We ran PET-OMat-S (machine-learned potential) on CdSnAsSb (space group R3m, #160) (remark: without LO-TO splitting) and found that its maximum zone-center phonon frequency (no LO-TO splitting) is 208 cm^-1.
We ran PBEsol on FrAgS (space group Cmcm) and found that its low-frequency dielectric constant is 9.8.
When Ag₂CuZn (space group P4mm, #99) (with the lattice vectors of Ir₂CuZn) is calculated with r²SCAN+rVV10, the density of states within about 0.2 eV of the Fermi energy is 0.260 states/eV per atom.
When Ag2CdSnS4 (space group I-42m) is calculated with LDA, the mean atomic volume is 23.1 Å³/atom.
We ran SCAN on AlBNP (space group P3m1, #156) (-1% axial strain in the [1-100] direction) and found that its E(ε) − E(0) is 1.387 meV/atom and its σ (uniaxial, tension positive) is -3.774 GPa.
When TiC (space group P-6m2) (on the lattice of TiN) is calculated with r2SCAN, the average nearest-neighbor distance is 2.147 Å and the average C-site bond length (6 nearest neighbors) is 2.147 Å.
We ran r2SCAN on InGeGaTe₃ (space group P3m1, #156) and found that its ρ_0λ along c is 27.53 10⁻¹⁶ Ω m².
When Ti2N (space group P-31m) is calculated with PBEsol, the density of states within about 0.2 eV of the Fermi energy is 0.832 states/eV per atom, the Voigt–Reuss–Hill shear modulus is 105.7 GPa, the E_VRH is 272.4 GPa, the elastic stiffness constant C11 is 379.5 GPa, the elastic stiffness constant C12 is 136.9 GPa and the elastic stiffness constant C13 is 132.1 GPa.